{"formula": "K2SCl4Br2", "sg": "I4/mmm", "xc": "PET-OMat-S (machine-learned potential)", "volume [Å³ per atom]": 29.3}
{"formula": "Sr2MgH6", "sg": "P-3m1", "case": "+2% uniaxial strain along [11-20]", "xc": "PET-MAD-S 1.6+D3(BJ) (machine-learned potential)", "volume [Å³ per atom]": 12.0}